Al₀.₆₇Sc₀.₃₃N (wurtzite), B content 8.33% of cation sites, (0001) film, 0% epitaxial strain, one Al₂₈Sc₁₆B₄N₄₈ SQS supercell by r2SCAN meta-GGA (remark: the same calculation in r2SCAN+rVV10 missed its lab check) → thickness-mode electromechanical coupling coefficient kt² 12.7 %
wurtzite GaN co-doped with Li (2.08% of cation sites) and Zr (4.17% of cation sites), zero stress, one Ga₄₅Zr₂LiN₄₈ special quasirandom structure (SQS) by r2SCAN meta-GGA (remark: not checked against measurements) → thickness-mode electromechanical coupling coefficient kt² 2.2 %
Al₀.₆₇Sc₀.₃₃N (wurtzite), B content 16.7% of cation sites, (0001) film, -1% epitaxial strain, one Al₂₄Sc₁₆B₈N₄₈ SQS supercell by DFT (PBEsol) (remark: the same calculation in r2SCAN+rVV10 missed its lab check) → thickness-mode electromechanical coupling coefficient kt² 14.6 %
AlN (wurtzite), Y content 8.33% of cation sites, (0001) film, +1% epitaxial strain, one Al₄₄Y₄N₄₈ SQS supercell by DFT (PBEsol) (remark: the same calculation in r2SCAN+rVV10 missed its lab check) → thickness-mode electromechanical coupling coefficient kt² 12.7 %
wurtzite Al0.67Sc0.33N with compensating vacancies on 2.08% of the cation sites and compensating vacancies on 2.08% of the N sites, stress-free, one quasi-random Al31Sc16N47 cell by DFT-LDA (remark: the same calculation in r2SCAN+rVV10 missed its lab check) → thickness-mode electromechanical coupling coefficient kt² 31.0 %
wurtzite AlN with Sr on 4.17% of the cation sites and Si on 4.17% of the cation sites, stress-free, one quasi-random Al44Sr2Si2N48 cell by DFT (PBEsol) (remark: the same calculation in r2SCAN+rVV10 missed its lab check) → thickness-mode electromechanical coupling coefficient kt² 7.0 %
AlN (wurtzite), B content 16.7% of cation sites, (0001) film, -2% epitaxial strain, one Al₄₀B₈N₄₈ SQS supercell by r2SCAN meta-GGA (remark: the same calculation in r2SCAN+rVV10 missed its lab check; linear only in small strains; functionals disagree widely) → thickness-mode electromechanical coupling coefficient kt² 0.9 %
wurtzite Al₀.₆₇Sc₀.₃₃N with 6.25% Ca on the cation sublattice compensated by V_N on 2.08% of N sites, zero stress, one Al₂₉Sc₁₆Ca₃N₄₇ special quasirandom structure (SQS) by HSE06 hybrid DFT (remark: the same calculation in r2SCAN+rVV10 missed its lab check) → thickness-mode electromechanical coupling coefficient kt² 20.9 %
layer-ordered wurtzite AlN with Y on 16.7% of cation sites, filling one basal plane after the next adjacent one, σ = 0, Al₄₀Y₈N₄₈ supercell by HSE06 hybrid DFT (remark: the same calculation in r2SCAN+rVV10 missed its lab check) → thickness-mode electromechanical coupling coefficient kt² 6.1 %
wurtzite ZnO with germanium substituted on 4.17% of cation sites and a compensating cation-vacancy concentration of 4.17% of cation sites, zero stress, one Zn₄₄Ge₂O₄₈ special quasirandom structure (SQS) by r2SCAN meta-GGA (remark: not checked against measurements) → thickness-mode electromechanical coupling coefficient kt² 7.9 %
AlN (wurtzite), La content 16.7% of cation sites, (0001) film, -1% epitaxial strain, one Al₄₀La₈N₄₈ SQS supercell by r2SCAN meta-GGA (remark: the same calculation in r2SCAN+rVV10 missed its lab check) → thickness-mode electromechanical coupling coefficient kt² 2.4 %
wurtzite-type BeO, σ = 0 by DFT-LDA (remark: not checked against measurements) → thickness-mode electromechanical coupling coefficient kt² 0.6 %
wurtzite Al₀.₆₇Sc₀.₃₃N with germanium substituted on 6.25% of cation sites and a compensating cation-vacancy concentration of 2.08% of cation sites, zero stress, one Al₂₈Sc₁₆Ge₃N₄₈ special quasirandom structure (SQS) by DFT (PBEsol) (remark: the same calculation in r2SCAN+rVV10 missed its lab check) → thickness-mode electromechanical coupling coefficient kt² 24.0 %
wurtzite GaN co-doped with Be on 8.33% of cation sites and O on 8.33% of anion sites, zero stress, one Ga₄₄Be₄N₄₄O₄ special quasirandom structure (SQS) by DFT (PBEsol) (remark: not checked against measurements) → thickness-mode electromechanical coupling coefficient kt² 1.6 %
wurtzite AlN co-doped with Ca (8.33% of cation sites) and Si (8.33% of cation sites), (0001) film, +2% epitaxial strain, one Al₄₀Ca₄Si₄N₄₈ SQS supercell by DFT (PBEsol) (remark: the same calculation in r2SCAN+rVV10 missed its lab check) → thickness-mode electromechanical coupling coefficient kt² 13.7 %
wurtzite AlN co-doped with Ca (8.33% of cation sites) and Si (8.33% of cation sites), zero stress, one Al₄₀Ca₄Si₄N₄₈ special quasirandom structure (SQS) by DFT (PBEsol) (remark: the same calculation in r2SCAN+rVV10 missed its lab check) → thickness-mode electromechanical coupling coefficient kt² 8.0 %
ZnO (wurtzite), Mg content 58.3% of cation sites, zero stress, one Mg₂₈Zn₂₀O₄₈ special quasirandom structure (SQS) by DFT (PBEsol) (remark: not checked against measurements) → thickness-mode electromechanical coupling coefficient kt² 16.6 %
wurtzite AlN co-doped with Mg (25% of cation sites) and Sn (25% of cation sites), zero stress, one Al₂₄Mg₁₂Sn₁₂N₄₈ special quasirandom structure (SQS) by HSE06 hybrid DFT (remark: the same calculation in r2SCAN+rVV10 missed its lab check) → thickness-mode electromechanical coupling coefficient kt² 8.6 %
wurtzite GaN with Mg on 2.08% of the cation sites and O on 2.08% of the anion sites, stress-free, one quasi-random Ga47MgN47O cell by r2SCAN+rVV10 (remark: not checked against measurements) → thickness-mode electromechanical coupling coefficient kt² 1.8 %
wurtzite AlN co-doped with Ca (16.7% of cation sites) and Si (16.7% of cation sites), (0001) film, -1% epitaxial strain, one Al₃₂Ca₈Si₈N₄₈ SQS supercell by r2SCAN+rVV10 (remark: this method missed its lab check; functionals disagree widely) → thickness-mode electromechanical coupling coefficient kt² 2.2 %
wurtzite AlN co-doped with Ca (16.7% of cation sites) and Zr (16.7% of cation sites), (0001) film, +2% epitaxial strain, one Al₃₂Ca₈Zr₈N₄₈ SQS supercell by DFT (PBEsol) (remark: the same calculation in r2SCAN+rVV10 missed its lab check) → thickness-mode electromechanical coupling coefficient kt² 21.6 %
AlN (wurtzite), Yb content 8.33% of cation sites, zero stress, one Al₄₄Yb₄N₄₈ special quasirandom structure (SQS) by r2SCAN meta-GGA (remark: the same calculation in r2SCAN+rVV10 missed its lab check) → thickness-mode electromechanical coupling coefficient kt² 8.7 %
GaN (wurtzite), Sc content 8.33% of cation sites, (0001) film, -3% epitaxial strain, one Ga₄₄Sc₄N₄₈ SQS supercell by r2SCAN+rVV10 (remark: not checked against measurements) → thickness-mode electromechanical coupling coefficient kt² 0.6 %
wurtzite Al₀.₇₅Sc₀.₂₅N co-doped with Zn on 2.08% of cation sites and O on 2.08% of anion sites, zero stress, one Al₃₅Sc₁₂ZnN₄₇O special quasirandom structure (SQS) by DFT-LDA (remark: the same calculation in r2SCAN+rVV10 missed its lab check) → thickness-mode electromechanical coupling coefficient kt² 19.3 %